Ag$_2$Be$_{17}$S$_{18}$ (P$\bar{4}$2$_1$m), temperature: 300 | Boltzmann equation in r²SCAN | orientation-averaged phonon thermal conductivity at 300 K from r²SCAN Boltzmann transport calculations 10.87 W/m·K | mean fractional phonon linewidth at T = 300 K from r²SCAN Boltzmann transport calculations 1.47 % | fractional contribution of intermode tunnelling to κ$_{ph}$ at T = 300 K from the phonon Boltzmann equation in r2SCAN 15.29 %